DFT results

Formula; Space group; System; expt.; Method; Remark; Result
CsGaSe2; C2/c; -; -; r²SCAN; -; maximum phonon frequency at Γ (simulation cell) 287.6 cm⁻¹
ZnAlGaO4; Imma; -; -; r2SCAN+D4; -; "maximum phonon frequency at Γ (simulation cell) 749.2 cm⁻¹; energy of mixing ΔE_mix (reference states: ZnGa2O4 and ZnAl2O4, both in space group Fd-3m) 7.521 meV atom⁻¹"
LiGaSeS; I2_12_12_1; -; -; r2SCAN+D4; -; "maximum phonon frequency at Γ (simulation cell) 375.7 cm⁻¹; energy of mixing ΔE_mix (reference states: LiGaS2 and LiGaSe2, both in space group I-42d) 4.792 meV atom⁻¹"
HfZrN2Se; C2/m; -; -; SOGGA11; -; maximum phonon frequency at Γ (simulation cell) 681.3 cm⁻¹
MgYScHfO6; R3; -; -; HSE06; -; "maximum phonon frequency at Γ (simulation cell) 676.9 cm⁻¹; energy of mixing ΔE_mix (reference states: MgY2HfO6 and MgSc2HfO6, both in space group R3) 15.93 meV atom⁻¹"
Ta2CuAgAl2; C2/m; -; -; EAM (force field); doubtful: it relaxed to a cell whose proportions differ from the given one's by over 8%; "maximum phonon frequency at Γ (simulation cell) 428.0 cm⁻¹; energy of mixing ΔE_mix (reference states: TaCuAl and TaAgAl, both in space group Imma) 15.38 meV atom⁻¹"
In2AlGaTe4; Cm; -; -; GGA-PBEsol; -; "maximum phonon frequency at Γ (simulation cell) 328.8 cm⁻¹; energy of mixing ΔE_mix (reference states: InAlTe2 and InGaTe2, both in space group Cm) 0.060 meV atom⁻¹"
Ca2Zn; I4/mcm; -; -; GGA-PBEsol; doubtful: the k-mesh, or the interpolation on it, may be too coarse; maximum phonon frequency at Γ (simulation cell) 175.1 cm⁻¹
MnF3; R-3c; same cell size and shape as CoF3; unstrained MnF3 (monoclinic, C2/c): ordered moment = 4 μB (for Mn, 4.2 K); r²SCAN; -; "maximum phonon frequency at Γ (simulation cell) 552.2 cm⁻¹; maximum atom-resolved spin moment 3.553 μB"
CsRbC2N2; Pmm2; -; -; MACE-MPA-0 (machine-learned potential); -; maximum phonon frequency at Γ (simulation cell) 2118 cm⁻¹
Ag2ZnSiS2TeSe; P1; -; -; HSE06; -; "maximum phonon frequency at Γ (simulation cell) 497.9 cm⁻¹; energy of mixing ΔE_mix (reference states: Ag2ZnSiS2Te2 and Ag2ZnSiS2Se2, both in space group C2) 4.741 meV atom⁻¹"
NaLi7O4; Imm2; -; -; MACE-MPA-0+D3(BJ) (machine-learned potential); -; maximum phonon frequency at Γ (simulation cell) 646.0 cm⁻¹
BaAlNiGe2; F222; -; -; PET-OMat-S (machine-learned potential); doubtful: it relaxed to a cell whose proportions differ from the given one's by over 8%; "maximum phonon frequency at Γ (simulation cell) 308.8 cm⁻¹; energy of mixing ΔE_mix (reference states: BaAl2Ge2 and BaNi2Ge2, both in space group I4/mmm) 17.82 meV atom⁻¹"
kesterite BeCu2SnS4; -; -; -; SevenNet-0 (machine-learned potential); -; maximum phonon frequency at Γ (simulation cell) 519.7 cm⁻¹
RbGaBr2Cl; P-1; -; -; r²SCAN; -; "maximum phonon frequency at Γ (simulation cell) 343.0 cm⁻¹; energy of mixing ΔE_mix (reference states: RbGaCl3 and RbGaBr3, both in space group C2/m) -0.680 meV atom⁻¹"
RbKPdBr2Cl2; P2/m; -; -; HSE06; -; "maximum phonon frequency at Γ (simulation cell) 322.2 cm⁻¹; energy of mixing ΔE_mix (reference states: RbKPdBr4 and RbKPdCl4, both in space group Pmmm) 0.806 meV atom⁻¹"
pyrite-type GeO2; -; -; -; SOGGA; -; maximum phonon frequency at Γ (simulation cell) 689.8 cm⁻¹
Cu2HgBrCl2I; P1; -; -; HSE06; -; "maximum phonon frequency at Γ (simulation cell) 214.6 cm⁻¹; energy of mixing ΔE_mix (reference states: Cu2HgBr3I and Cu2HgCl3I, both in space group P1) 0.604 meV atom⁻¹"
CsAuZnTe2; Cmme; -; -; r2SCAN+D3(BJ)-ATM; -; maximum phonon frequency at Γ (simulation cell) 192.3 cm⁻¹
zinc-blende GaBi; -; -; -; r²SCAN; -; "maximum phonon frequency at Γ (simulation cell) 192.1 cm⁻¹; polycrystalline Poisson's ratio ν (Hill average) 0.266; isotropic aggregate VP 3.204 km s⁻¹; transverse sound velocity vt of the polycrystalline aggregate 1.810 km s⁻¹; ΘD (elastic) 188.6 K"
Pb4Se2STe; Cm; -; -; HSE06; -; "maximum phonon frequency at Γ (simulation cell) 169.9 cm⁻¹; energy of mixing ΔE_mix (reference states: Pb4S3Te and Pb4Se3Te, both in space group C2/m) 0.702 meV atom⁻¹"
Cd4In6O12Te; I-43m; -; -; r²SCAN; -; maximum phonon frequency at Γ (simulation cell) 642.0 cm⁻¹
Sc4SeS3Cl4; Fmm2; -; -; r2SCAN+D3(BJ); -; "maximum phonon frequency at Γ (simulation cell) 342.7 cm⁻¹; energy of mixing ΔE_mix (reference states: ScSCl and ScSeCl, both in space group Pmmn) 3.816 meV atom⁻¹"
AgHg2BSe4; Pmn2_1; -; -; PET-MAD-S 1.6 (machine-learned potential); -; maximum phonon frequency at Γ (simulation cell) 534.5 cm⁻¹